Simulation summary

| crystal | symmetry | case | theory | result |
|---|---|---|---|---|
| CoNiZr₂(001) slab | #38 | - | r2SCAN | adsorption energy of H2O by r2SCAN -0.92 eV; adsorption energy of NH3 by r2SCAN -1.11 eV; adsorption energy of H2O less that of NH3 by r2SCAN 0.193 eV |
| FeNi₂O₄(100) slab | #227 | slab: large | r2SCAN | adsorption energy of H2O by r2SCAN -1.06 eV |
| CuFeIrS4 | Imma | (110) surface, slab: large | r2SCAN | adsorption energy of H2O by r2SCAN -0.81 eV; adsorption energy of NH3 by r2SCAN -1.35 eV; adsorption energy of H2O less that of NH3 by r2SCAN 0.543 eV |
| AgPd(001) slab | #129 | slab: large | r2SCAN | adsorption energy of H2O by r2SCAN -0.26 eV; adsorption energy of NH3 by r2SCAN -0.39 eV; adsorption energy of H2O less that of NH3 by r2SCAN 0.128 eV |
| antiperovskite InNSc₃(100) slab | #221 | - | r2SCAN | adsorption energy of H2O by r2SCAN -0.98 eV |
| AuBi₂Ni(101̄0) slab | #164 | - | r2SCAN | adsorption energy of H2O by r2SCAN -0.22 eV; adsorption energy of NH3 by r2SCAN -0.23 eV; adsorption energy of H2O less that of NH3 by r2SCAN 0.011 eV |
| Ir₃La₆Pd(102̄) slab | #11 | - | r2SCAN | adsorption energy of H2O by r2SCAN -0.72 eV; adsorption energy of NH3 by r2SCAN -0.74 eV; adsorption energy of H2O less that of NH3 by r2SCAN 0.019 eV |
| Ba2YTaO6 | I4/m | - | r2SCAN | adsorption energy of H2O by r2SCAN -1.10 eV |
| hcp Ag(0001) slab | #194 | - | r2SCAN | adsorption energy of H2O by r2SCAN -0.23 eV; adsorption energy of NH3 by r2SCAN -0.38 eV; adsorption energy of H2O less that of NH3 by r2SCAN 0.15 eV |
| CdCo₂Lu₃(001) slab | #123 | - | r2SCAN | adsorption energy of H2O by r2SCAN -0.75 eV; adsorption energy of NH3 by r2SCAN -0.88 eV; adsorption energy of H2O less that of NH3 by r2SCAN 0.13 eV |
| ordered W₀.₈Mo₀.₂ | #87 | - | r2SCAN | adsorption energy of H2O by r2SCAN -0.66 eV; adsorption energy of NH3 by r2SCAN -1.12 eV; adsorption energy of H2O less that of NH3 by r2SCAN 0.457 eV |
| W(110) slab | - | - | r2SCAN | adsorption energy of H2O by r2SCAN -0.66 eV; adsorption energy of NH3 by r2SCAN -1.07 eV; adsorption energy of H2O less that of NH3 by r2SCAN 0.401 eV |